Simulation summary

Within r2SCAN meta-GGA, the (110) surface of Ba2SrGa (P4/mmm) (14.5 Å film) is found to have a WF of 2.54 eV.
A (110) thin film of Zr$_3$Se (roughly 8 angstroms thick) was studied in DFT (PBEsol), where its WF equals 3.33 eV.
The (100) surface plane of monoclinic Pd$_3$InSn (C2/m) (19.4 Å thick layer) was studied in HSE06 hybrid DFT, where its WF equals 4.26 eV.
The (10$\bar{1}$0) surface plane of hexagonal ZrTa$_2$ (P6$_3$/mmc) (14.4 Å thick layer) was studied in DFT-LDA, where its WF equals 3.52 eV.
Within r2SCAN meta-GGA, the (100) surface plane of tetragonal MnAu$_2$Ag (I$\bar{4}$m2) (8.0 Å thick layer) is found to have a WF of 4.47 eV.
Within DFT (PBEsol), the (11$\bar{2}$0) surface plane of rhombohedral CaPuO$_4$ (R$\bar{3}$m) (7.7 Å thick layer) (remark: doubtful) is found to have a WF of 4.15 eV.
The (10-10) surface of AuCrTe2 (R-3m) (10.3 Å film) was studied in DFT (PBEsol), where its WF equals 4.76 eV.
The (110) surface plane of cubic HfZrRuRh (F$\bar{4}$3m) (9.1 Å thick layer) was studied in HLE17, where its WF equals 4.42 eV.
Within SCAN+rVV10, the (001) surface plane of tetragonal NiCuTe (P4/nmm) (11.5 Å thick layer) is found to have a WF of 4.32 eV.
The (110) surface of Sr3Ca4Zn (P4/mmm) (8.2 Å film) was studied in DFT-LDA, where its WF equals 1.48 eV.
The (010) surface plane of orthorhombic NiIn$_2$ (Fddd) (9.4 Å thick layer) was studied in HSE06 hybrid DFT, where its WF equals 4.11 eV.
Within DFT (PBEsol), the (10$\bar{1}$0) surface plane of hexagonal Ti$_7$Ni$_3$ (P6$_3$mc) (13.5 Å thick layer) is found to have a WF of 3.47 eV.
Within r2SCAN meta-GGA, the (100) surface of CoAu2Zn5 (I4/mmm) (9.8 Å film) is found to have a WF of 4.58 eV.
Within HSE06 hybrid DFT, the (100) surface plane of tetragonal TiAl$_3$N$_4$ (I4/mmm) (6.2 Å thick layer) is found to have a WF of 1.84 eV.
Within DFT (PBEsol), the (110) surface plane of tetragonal Sc$_5$Co$_4$Pd (P4/mmm) (6.5 Å thick layer) is found to have a WF of 3.98 eV.
Within DFT (PBEsol), the (001) surface plane of monoclinic In$_2$Al (C2/c) (11.1 Å thick layer) is found to have a WF of 4.01 eV.
Within r2SCAN+D3(BJ)-ATM, a neutral zirconium-site vacancy in a sheet of zirconium monotelluride (calculated in a cell of 36 atoms) (remark: doubtful) is found to have a WF of 3.85 eV.
The (001) surface of V4AgS8 (I-4m2) (14.4 Å film) was studied in r2SCAN meta-GGA, where its WF equals 5.74 eV.
The (100) surface plane of tetragonal NiCu$_2$Al (I$\bar{4}$m2) (9.1 Å thick layer) was studied in MS-PBEl, where its WF equals 4.47 eV.
The (010) surface of Ti2Se3 (P21/m) (3.5 Å film) was studied in r2SCAN meta-GGA, where its WF equals 4.90 eV.
Within r2SCAN+SOC, the (110) surface plane of tetragonal HfTi$_3$C$_2$N$_2$ (P4mm) (8.7 Å thick layer) is found to have a WF of 3.29 eV.
The (101) surface plane of tetragonal RbCo$_2$Se$_2$ (I4/mmm) (3.7 Å thick layer) was studied in HISS (remark: doubtful: this k-mesh is coarse for a metal), where its WF equals 4.28 eV.
Within HSE06 hybrid DFT, the (110) surface of ScIrGa2 (Cmcm) (11.5 Å film) is found to have a WF of 3.56 eV.
Within HSEsol, the (110) surface plane of tetragonal Ti$_5$Ru$_4$Al (P4/mmm) (8.7 Å thick layer) is found to have a WF of 4.78 eV.
The (001) surface plane of tetragonal Ti$_2$Rh (I4/mmm) (19.4 Å thick layer) was studied in HSEsol, where its WF equals 4.45 eV.
Within r2SCAN meta-GGA, the (010) surface of V3W3Cr2 (Immm) (8.5 Å film) is found to have a WF of 4.82 eV.
Within BEEF-vdW, the (10$\bar{1}$0) surface plane of rhombohedral Mg$_4$Rh$_2$PtAu (R$\bar{3}$m) (6.4 Å thick layer) is found to have a WF of 4.24 eV.
Within DFT (PBEsol), a 2D sheet of Ta$_2$BSe$_2$ is found to have a WF of 5.14 eV.
The (101) surface plane of tetragonal RhPdBi$_4$ (P4/mmm) (7.7 Å thick layer) was studied in DFT-LDA, where its WF equals 4.26 eV.
The (110) surface plane of tetragonal Mg$_4$Pd$_5$Au (P4/mmm) (6.8 Å thick layer) was studied in DFT (PBEsol), where its WF equals 4.39 eV.
Within r2SCAN meta-GGA, the (100) surface plane of tetragonal Nb$_8$Ir (I4/mmm) (14.5 Å thick layer) is found to have a WF of 3.70 eV.
The (110) surface of Ni4ZnAl3 (P4/mmm) (6.1 Å film) was studied in SG4, where its WF equals 4.73 eV.